First-principles data

At the PBEsol level, a Ta-on-vanadium substitution in Mo5VTi2 (#139) (sublattice concentration 1/4) shows a density of states within about 0.4 eV of the Fermi energy of 0.997 states/eV per atom.
According to r2SCAN+rVV10, TiMnNa2S4 (#10) has a density of states within about 0.4 eV of the Fermi energy of 0.249 states/eV per atom and a largest local spin magnetic moment μ_spin of 4.284 μB.